crystal; space group; functional; result
Ta6MoPd; I4/mmm; r2SCAN meta-GGA; "PDOS(EF) of tantalum 5d orbitals per eV per atom of Ta 0.46; PDOS(EF) of molybdenum 4d orbitals per eV per atom of Mo 0.39; PDOS(EF) of palladium 4d orbitals per eV per atom of Pd 0.18"
CaPd2Ge; Cmcm; r2SCAN meta-GGA; "elastic stiffness C11 101 GPa; elastic stiffness C12 51.3 GPa; elastic stiffness C13 71.1 GPa; elastic stiffness C22 111 GPa; elastic stiffness C23 30.9 GPa; elastic stiffness C33 152 GPa"
CsGd(CO3)2; P-1; r2SCAN meta-GGA; "DOS effective mass md* of the conduction band 32 m0; conduction band effective density of states Nc at room temperature 4.6e+21 per cm³; CB1–CB2 separation within the CBM spin channel 0.00 eV; energy distance to the bottom of the conduction band of opposite spin 0.07 eV; hole effective mass mp* 27 m0; hole DOS mass mdh 15 m0"
C3H6S4; P21/c; r²SCAN+rVV10; "shear modulus μ 7.9 GPa; elastic modulus (E) 20.0 GPa; Poisson's ratio (μ) 0.27; crystal density 1.81 g cm⁻³; B 14.3 GPa; universal anisotropy index A^U 0.78"
ZrGe2F8; C2/m; r²SCAN with spin–orbit coupling; "SOC-induced valence-band spin splitting 0.00 meV; spin-splitting parameter α of the valence band 0.00 eV Å; spin-splitting energy ΔE (CB) 0.00 meV; spin-splitting coefficient αCB 0.00 eV Å"
C14H16N10O8S2; P-1; r²SCAN+rVV10; "EFG tensor eigenvalue Vzz for S -20.3 ×10²¹ V/m²; quadrupole asymmetry parameter for sulfur 0.42; abs(CQ) for S 34.0 MHz; max. NQR freq. (S) 17.5 MHz"
La5Sc; P-62m; r2SCAN meta-GGA; "smallest lanthanum–lanthanum separation d_min 3.41 Å; nearest-neighbour La–Sc distance 3.54 Å"
RbTl2CrCl6; P21/c; r²SCAN+U+rVV10; "number of 4p electrons per rubidium atom in filled states 6.0; VBM-referenced center of mass of the occupied Rb 4p partial DOS -9.33 eV; number of 6s electrons per thallium atom in filled states 1.9; VBM-referenced center of mass of the occupied Tl 6s partial DOS -3.00 eV; number of 6p electrons per thallium atom in filled states 0.8; number of 3d electrons per chromium atom in filled states 4.4"
La2CrO6; C2/c; r2SCAN meta-GGA; "DOS effective mass md* of the conduction band 14 m0; conduction band effective density of states Nc at room temperature 1.3e+21 per cm³; energy of the next conduction band above the lowest one 0.00 eV; hole effective mass mp* 4.2 m0; hole DOS mass mdh 11 m0; VB effective density of states at room temperature 9.4e+20 per cm³"
FeN4; C2/m; r2SCAN meta-GGA; "smallest nitrogen–nitrogen separation d_min 1.33 Å; nearest-neighbour Fe–N distance 1.86 Å"
ZrCu3; Pmmn; r2SCAN meta-GGA; "absorption cross section per unit volume of a small sphere in water from 400 to 700 nm 16 μm²/μm³; absorption cross section per unit volume of a small sphere in water from 700 to 1350 nm 5.6 μm²/μm³"
ZrIr4Ga3; P4/mmm; r2SCAN meta-GGA; "interband ε2 at 0.5 eV 35; interband ε2 at 0.75 eV 22; interband ε2 at 1 eV 18; interband ε2 at 1.25 eV 12; interband ε2 at 1.5 eV 11; interband ε2 at 2 eV 19"
LaRhPO; P4/nmm; HSE06 hybrid DFT; magnitude of the largest Rh magnetic moment within atomic spheres 0.33 Bohr magnetons
Ni2SiAs; Pbca; r2SCAN meta-GGA; "number of 3d electrons per nickel atom in filled states 8.8; nickel 3d band centre (filled states only, Fermi level at zero) -2.62 eV; number of 3p electrons per silicon atom in filled states 2.9; silicon 3p band centre (filled states only, Fermi level at zero) -4.52 eV; number of 4s electrons per arsenic atom in filled states 1.7; arsenic 4s band centre (filled states only, Fermi level at zero) -11.55 eV"
Ba2Pd6AuSb; C2/m; r2SCAN meta-GGA; DOS at the Fermi level (SOC included) 0.33 per eV per atom
CaZnSn; P63mc; r2SCAN meta-GGA; DOS at the Fermi level 0.085 per eV per atom
Mg3IrCu; Cmcm; r2SCAN meta-GGA; "plasma energy 5.30 eV; rms electron group velocity at EF 7.07 ×10⁵ m/s; ρλ 13.4 ×10⁻¹⁶ Ω m²; minimum plasma energy ħω_p 4.72 eV; maximum plasma frequency 5.60 eV; ρ × λ (best axis) 11.7 ×10⁻¹⁶ Ω m²"
Ra2CuPoO6; I4/mmm; r²SCAN+U; "EFG tensor eigenvalue Vzz for Ra 0.28 ×10²¹ V/m²; quadrupole asymmetry parameter for radium 0.22; EFG tensor eigenvalue Vzz for Cu -17.0 ×10²¹ V/m²; quadrupole asymmetry parameter for copper 0.01; abs(CQ) for Cu 90.2 MHz; max. NQR freq. (Cu) 45.1 MHz"
C19H14BrNO5; P21; r²SCAN+rVV10; "abs(CQ) for Br 559 MHz; max. NQR freq. (Br) 280 MHz"
KPSe2S; Immm; r²SCAN+rVV10; "⟨V_Bader⟩(K) 22.5 Å^3; ⟨V_Bader⟩(P) 13.7 Å^3; ⟨V_Bader⟩(Se) 37.2 Å^3; ⟨V_Bader⟩(S) 27.7 Å^3"
RbLiBaF4; Cmcm; r2SCAN meta-GGA; "effective hole mass along the crystallographic c axis 2.3 m0; hole effective mass along [100] 4.3 m0"
Hf2CuAu; P4mm; r2SCAN meta-GGA; DOS at the Fermi level 0.54 per eV per atom
CoIrAs6; C2/m; r2SCAN meta-GGA; "nearest-neighbour Co–As distance 2.34 Å; nearest-neighbour Ir–As distance 2.43 Å"
CsMn2P6O18; P-1; r²SCAN+U; "average partial charge on cesium by Bader partitioning 0.94 e; average partial charge on manganese by Bader partitioning 1.81 e; average partial charge on phosphorus by Bader partitioning 3.88 e; average partial charge on oxygen by Bader partitioning -1.55 e"